Q: What does DFT-PBEsol give for GaGeLi (space group F-43m, #216)?
A: The lattice constant a is 5.974 Å, the calculated density is 4.651 g/cc, the mean nearest-neighbor separation is 2.587 Å and the average distance between Ge and its 4 nearest neighbours is 2.587 Å.
As measured, GaGeLi (hexagonal, P63mc) has a density of 4.84 g/cm³ (from lattice constants).

Task: estimate the B3LYP result for nitrogen incorporated on the oxygen sublattice (N$_{\mathrm{O}}$) (next to 1 Cd and 3 In) in CdIn$_{4}$O$_{8}$Zn (space group F-43m, #216) (6.25% N substitution).
Answer: theoretical widest DOS gap near the Fermi level E$_{F}$ 0.999 eV, theoretical E$_{gap}$ (HOMO-LUMO) 0.000 eV, total magnetization of the cell 1 Bohr magnetons and largest local spin magnetic moment μ$_{spin}$ 0.508 Bohr magnetons

Q: What does DFT-PBEsol give for O$_{6}$Si$_{2}$Sn (space group C2, #5)?
A: The volume per atom is 14 Å3/atom.

Task: estimate the DFT (LDA) result for a (11-20)-oriented surface of CHfNNb (space group R3m, #160) (d$_{slab}$ = 6.3 Å) (remark: doubtful).
Answer: density of states within about 0.2 eV of the Fermi energy 0.426 states/eV per atom

Task: estimate the r²SCAN+rVV10 result for Nb substituting for W in WMoO4 (space group P-6m2) (1 in 4) (remark: doubtful: it includes the strain energy of another functional's geometry).
Answer: substitutional energy -0.9 eV

Task: estimate the DFT-PBEsol result for palladium incorporated on the nickel sublattice (Pd$_{\mathrm{Ni}}$) (site 1 of 2) in Ni$_{3}$PtSi$_{8}$ (space group P4/mmm, #123) (1 out of 6).
Answer: density of states within about 0.4 eV of the Fermi energy 0.305 states/eV per atom

Task: estimate the DFT-PBE result for Te substituting for As in In3AsSb2 (space group Cm) (1 in 5) (remark: doubtful).
Answer: substitutional energy -0.2 eV

Q: What does DFT-PBE give for a neutral lutetium-on-ruthenium antisite (Lu$_{\mathrm{Ru}}$) in LuRu$_{2}$Si$_{2}$ (space group I4/mmm, #139) (periodic cell with 25 atoms)?
A: The mean outward relaxation of the nearest neighbours around the defect is 0.243 Å and the greatest distance moved by any host atom is 0.245 Å.